triclinic Hg4Cd2MgTe7 (space group P1), In at the Cd position (InCd) (site 2 of 2), substitution level 1/4
functional: PBEsol
remark: doubtful
substitution energy E_sub: 0.57 eV

hexagonal CuUSb (space group P6_3/mmc), Ta at the U position (TaU), substitution level 1/12
functional: PET-OMat-S (machine-learned potential)
substitution energy E_sub: 1.04 eV

trigonal NiCo2PdGe2 (space group P3m1), Pt at the Ni position (PtNi), substitution level 1/6
functional: BLYP
remark: doubtful: it includes the strain energy of another functional's geometry
substitution energy E_sub: 0.02 eV

tetragonal PdRuLaSi2 (space group I-4m2), Y at the La position (YLa), substitution level 1/9
functional: PET-MAD-S 1.6 (machine-learned potential)
substitution energy E_sub: -0.06 eV

cubic Co2MnTa (space group Fm-3m), vanadium at the Mn position, substitution level 1/8
functional: PBEsol
substitution energy E_sub: 0.31 eV

rhombohedral Al7Ag (space group R-3m), In at the Al position (InAl) (site 1 of 4), substitution level 1/28
functional: r²SCAN
substitution energy E_sub: 0.84 eV

cubic Ni2Mo3N (space group P4_132), O at the N position (ON), substitution level 1/4
functional: PBEsol
substitution energy E_sub: -0.64 eV

hexagonal AlCu3Nb2 (space group P6_3/mmc), Hf at the Nb position (HfNb), substitution level 1/12
functional: BLYP
remark: doubtful: it includes the strain energy of another functional's geometry
substitution energy E_sub: -0.37 eV

PdNb2Te6, Ir substituting for Nb in a sheet, 1 in 6
functional: PBEsol
substitution energy E_sub: 1.82 eV

NbIr4Al5 (space group P4/mmm), Cd substituting for Al (site 3 of 3), 1 in 20
functional: HSE06
substitution energy E_sub: 2.93 eV

KV3Sb5 (space group P6/mmm), In substituting for Sb (3-fold site), 1 in 15
functional: PBEsol
substitution energy E_sub: 0.52 eV

monoclinic CoCl3 (space group C2/m), Ir at the Co position (IrCo), substitution level 1/8
functional: rVV10
substitution energy E_sub: 0.64 eV

orthorhombic InPt4Y2Ge3 (space group C222), Si at the Ge position (SiGe) (8-fold site), substitution level 1/9
functional: r²SCAN
substitution energy E_sub: -0.17 eV

tetragonal AlGa4Cu (space group I4/mcm), Ge at the Al position (GeAl), substitution level 1/4
functional: r²SCAN
substitution energy E_sub: 0.73 eV

trigonal Al2Zn2MgBa (space group P-3m1), In at the Zn position (InZn), substitution level 1/8
functional: PBEsol
substitution energy E_sub: 0.03 eV

orthorhombic Cu2Pd5Sb (space group Fmmm), Zn at the Cu position (ZnCu), substitution level 1/8
functional: LDA
remark: doubtful: it includes the strain energy of another functional's geometry
substitution energy E_sub: -1.35 eV